r2SCAN meta-GGA run on amorphous indium gallium zinc oxide with an atomic ratio of In:Ga:Zn = 1:3:6, O atom (bonded to 1 Ga and 2 Zn; 3.60 Å from the defect) at an O vacancy (charge 0; the missing O was bonded to 1 Ga and 3 Zn; nearest metals Zn at 1.7 Å, Zn at 1.7 Å, Zn at 1.9 Å, Ga at 2.1 Å and Ga at 3.3 Å) (remark: not checked against measurements; a learned potential made the glass; with the core hole its sign may differ) finished: initial-state oxygen 1s core-electron binding energy minus its mean value in the film without defects = -0.50 eV, O 1s binding energy shift in the initial-state approximation, relative to the same atom without the defect = -0.12 eV
r2SCAN meta-GGA run on amorphous In-Ga-Zn oxide (In:Ga:Zn = 2:3:1), O atom (bonded to 1 In and 2 Ga; 3.81 Å from the defect) at an O vacancy (charge 0; the missing O was bonded to 1 In and 2 Ga; nearest metals Ga at 1.6 Å, In at 1.7 Å, Ga at 2.2 Å, Zn at 2.9 Å and In at 3.1 Å) (remark: not checked against measurements; a learned potential made the glass; with the core hole its sign may differ) finished: initial-state oxygen 1s core-electron binding energy minus its mean value in the film without defects = -0.30 eV, O 1s binding energy shift in the initial-state approximation, relative to the same atom without the defect = -0.15 eV
r2SCAN meta-GGA run on amorphous indium gallium zinc oxide with an atomic ratio of In:Ga:Zn = 3:2:1, O atom (neighbours Ga at 1.82 Å (which has 4 O), In at 2.11 Å (5 O), In at 2.12 Å (6 O); 2.75 Å from the defect) at an O vacancy (charge +2; the missing O was bonded to 1 In and 2 Ga; nearest metals In at 2.2 Å, Ga at 2.4 Å, Ga at 3.2 Å, In at 3.7 Å and Ga at 3.8 Å) (remark: not checked against measurements; a learned potential made the glass; without the cell's charged background, about 0.2 eV higher per unit of positive charge; with the core hole its sign may differ) finished: initial-state oxygen 1s core-electron binding energy minus its mean value in the film without defects = 0.00 eV, O 1s binding energy shift in the initial-state approximation, relative to the same atom without the defect = 0.44 eV
r2SCAN meta-GGA run on amorphous oxide of Ga and Zn in the atomic ratio 1:2, O atom (bonded to 1 Ga and 3 Zn; 3.99 Å from the defect) at an O vacancy (charge 0; the missing O was bonded to 3 Ga; nearest metals Ga at 1.4 Å, Ga at 1.7 Å, Ga at 2.4 Å, Zn at 3.4 Å and Zn at 3.7 Å) (remark: not checked against measurements; a learned potential made the glass; includes a lasting rearrangement of the glass; with the core hole its sign may differ) finished: initial-state oxygen 1s core-electron binding energy minus its mean value in the film without defects = 0.10 eV, O 1s binding energy shift in the initial-state approximation, relative to the same atom without the defect = -0.22 eV
r2SCAN meta-GGA run on amorphous oxide of In and Zn in the atomic ratio 1:5, O atom (bonded to 4 Zn; 2.98 Å from the defect) at interstitial H (charge +1; as a hydroxyl; nearest metals Zn at 2.3 Å, Zn at 2.4 Å, Zn at 2.5 Å, Zn at 2.6 Å and Zn at 3.1 Å) (remark: not checked against measurements; a learned potential made the glass; without the cell's charged background, about 0.2 eV higher per unit of positive charge; with the core hole its sign may differ) finished: initial-state oxygen 1s core-electron binding energy minus its mean value in the film without defects = 0.10 eV, O 1s binding energy shift in the initial-state approximation, relative to the same atom without the defect = 0.00 eV
r2SCAN meta-GGA run on amorphous indium gallium zinc oxide with an atomic ratio of In:Ga:Zn = 2:1:1, O atom (bonded to 1 In, 1 Ga and 2 Zn; 2.84 Å from the defect) at an O vacancy holding one H (charge +1; as H on metal; the missing O was bonded to 3 In and 1 Zn; nearest metals In at 2.0 Å, Zn at 2.0 Å, In at 2.3 Å, In at 2.4 Å and Ga at 3.2 Å) (remark: not checked against measurements; a learned potential made the glass; without the cell's charged background, about 0.2 eV higher per unit of positive charge; with the core hole its sign may differ) finished: initial-state oxygen 1s core-electron binding energy minus its mean value in the film without defects = -0.22 eV, O 1s binding energy shift in the initial-state approximation, relative to the same atom without the defect = 0.06 eV
r2SCAN meta-GGA run on amorphous indium gallium zinc oxide with an atomic ratio of In:Ga:Zn = 5:1:6, O atom (bonded to 2 In and 2 Zn; 2.77 Å from the defect) at interstitial H (charge +1; as a hydroxyl; nearest metals In at 2.5 Å, In at 2.6 Å, In at 2.7 Å, Ga at 2.7 Å and Zn at 3.0 Å) (remark: not checked against measurements; a learned potential made the glass; without the cell's charged background, about 0.2 eV higher per unit of positive charge; with the core hole its sign may differ) finished: initial-state oxygen 1s core-electron binding energy minus its mean value in the film without defects = 0.04 eV, O 1s binding energy shift in the initial-state approximation, relative to the same atom without the defect = 0.00 eV
r2SCAN meta-GGA run on amorphous indium gallium zinc oxide with an atomic ratio of In:Ga:Zn = 1:4:1, O atom (bonded to 1 In and 2 Ga; to 3 Ga without the defect; 3.27 Å from the defect) at an O vacancy holding one H (charge -1; as H on metal; the missing O was bonded to 3 Ga; nearest metals Ga at 1.5 Å, Ga at 2.1 Å, Ga at 2.4 Å, Ga at 3.7 Å and Ga at 3.8 Å) (remark: not checked against measurements; a learned potential made the glass; metals trap two of the electrons, and in HSE06 such forms are almost never as stable as charge +1; without the cell's charged background, about 0.2 eV higher per unit of positive charge; with the core hole its sign may differ) finished: initial-state oxygen 1s core-electron binding energy minus its mean value in the film without defects = -0.20 eV, O 1s binding energy shift in the initial-state approximation, relative to the same atom without the defect = -0.29 eV
r2SCAN meta-GGA run on amorphous Ga-Zn oxide (Ga:Zn = 5:1), O atom (bonded to 2 Ga; 3.81 Å from the defect) at an O vacancy (charge +2; the missing O was bonded to 3 Ga; nearest metals Ga at 1.6 Å, Ga at 2.2 Å, Ga at 2.6 Å, Ga at 3.3 Å and Ga at 3.4 Å) (remark: not checked against measurements; a learned potential made the glass; includes a lasting rearrangement of the glass; without the cell's charged background, about 0.2 eV higher per unit of positive charge; with the core hole its sign may differ) finished: initial-state oxygen 1s core-electron binding energy minus its mean value in the film without defects = -1.11 eV, O 1s binding energy shift in the initial-state approximation, relative to the same atom without the defect = 0.39 eV
r2SCAN meta-GGA run on amorphous InGaZnO4 of low density (5.24 g/cm³), O atom (bonded to 1 In and 2 Ga; to 1 In, 2 Ga and 1 Zn without the defect; 2.42 Å from the defect) at an O vacancy (charge +2; the missing O was bonded to 1 In, 1 Ga and 1 Zn; nearest metals Ga at 2.4 Å, In at 2.5 Å, Zn at 2.6 Å, Ga at 2.8 Å and Zn at 3.3 Å) (remark: not checked against measurements; a learned potential made the glass; without the cell's charged background, about 0.2 eV higher per unit of positive charge; with the core hole its sign may differ) finished: initial-state oxygen 1s core-electron binding energy minus its mean value in the film without defects = 0.60 eV, O 1s binding energy shift in the initial-state approximation, relative to the same atom without the defect = 0.30 eV
r2SCAN meta-GGA run on amorphous indium gallium zinc oxide with an atomic ratio of In:Ga:Zn = 3:1:1, O atom (bonded to 2 In, 1 Ga and 1 Zn; 3.40 Å from the defect) at an O vacancy (charge 0; the missing O was bonded to 2 In and 2 Zn; nearest metals Zn at 1.4 Å, Zn at 1.5 Å, In at 2.4 Å, In at 2.6 Å and Zn at 3.6 Å) (remark: not checked against measurements; a learned potential made the glass; with the core hole its sign may differ) finished: initial-state oxygen 1s core-electron binding energy minus its mean value in the film without defects = 0.47 eV, O 1s binding energy shift in the initial-state approximation, relative to the same atom without the defect = -0.06 eV
r2SCAN meta-GGA run on amorphous Ga2O3, O atom (bonded to 3 Ga; 3.45 Å from the defect) (the higher in shift of 2 such) at an O vacancy with one H 2.4 Å away (charge -1; as H on metal; the missing O was bonded to 4 Ga; the metals nearest to the vacant site are Ga at 1.2 Å, Ga at 1.5 Å, Ga at 3.2 Å, Ga at 3.4 Å and Ga at 3.4 Å) (remark: not checked against measurements; a learned potential made the glass; metals trap two of the electrons; without the cell's charged background, about 0.2 eV higher per unit of positive charge; with the core hole its sign may differ) finished: initial-state oxygen 1s core-electron binding energy minus its mean value in the film without defects = -0.12 eV, O 1s binding energy shift in the initial-state approximation, relative to the same atom without the defect = -0.39 eV